First-principles data

diamond cubic silicon [Fd-3m], (Te_Si + Se_Si) complex, charge +1, spin 1/2, about C3v symmetry, nucleus: Te with 3 Si at 2.57 Å, part of the defect, 4.08 Å from the atom with the most spin; DD-PBE0 on HSE06 geometries (remark: probably depends on the cell's size; sensitive to the k-mesh; the isotropic part lacks core polarization); isotropic ¹²⁵Te hyperfine coupling a: -460 MHz; anisotropic ¹²⁵Te hyperfine constant b (A∥ = a + 2b): -4.68 MHz